First-principles data

elemental silicon-I, Ge_{Si}-V_{Si} associate, charge +1, spin 1/2, about Cs symmetry, nucleus: Si with 4 Si at 2.35 to 2.36 Å, 3.84 Å from the atom with the most spin, mean of 2 alike by DD-PBE0 on HSE06 geometries (remark: sensitive to the k-mesh; the isotropic part lacks core polarization) -> isotropic ²⁹Si hyperfine coupling a -25.4 MHz, axial ²⁹Si hyperfine coupling b (A∥ = a + 2b) -4.56 MHz
4H-carborundum (P6_3mc), Ni_{i} defect, 4H polytype, charge +2, spin 1, about C3v symmetry, nucleus: Si with 4 C at 1.87 to 1.91 Å, 3.97 Å from the atom with the most spin, mean of 3 alike by hybrid DFT (HSE06) (remark: the isotropic part lacks core polarization) -> isotropic ²⁹Si hyperfine coupling a -13.6 MHz, axial ²⁹Si hyperfine coupling b (A∥ = a + 2b) -2.82 MHz
alpha-quartz SiO2 (P3221), S on O's site, charge +1, spin 1/2, about C1 symmetry, nucleus: Si with 3 O at 1.58 to 1.59 Å and 1 S at 2.17 Å, 2.17 Å from the atom with the most spin, mean of 2 alike by hybrid DFT (HSE06) (remark: the isotropic part lacks core polarization) -> isotropic ²⁹Si hyperfine coupling a 20.3 MHz, axial ²⁹Si hyperfine coupling b (A∥ = a + 2b) 0.49 MHz
beta-trisilicon tetranitride, C_{Si}-V_{N} associate, charge 0, spin 1/2, on the N site with 3 Si at a mean 1.73 Å, about Cs symmetry, nucleus: Si with 3 N at 1.76 to 1.79 Å, 3.34 Å from the atom with the most spin by PBEsol on HSE06 geometries (remark: the isotropic part lacks core polarization) -> isotropic ²⁹Si hyperfine coupling a -23.1 MHz, axial ²⁹Si hyperfine coupling b (A∥ = a + 2b) -1.54 MHz
zincblende Si0.5Ge0.5, V_{Ge}-V_{Si} associate, an ordered alloy, charge +1, spin 1/2, about Cs symmetry, nucleus: Si with 4 Ge at 2.39 to 2.43 Å, 3.92 Å from the atom with the most spin, mean of 2 alike by DD-PBE0 on HSE06 geometries (remark: the isotropic part lacks core polarization) -> isotropic ²⁹Si hyperfine coupling a -11.1 MHz, axial ²⁹Si hyperfine coupling b (A∥ = a + 2b) -1.35 MHz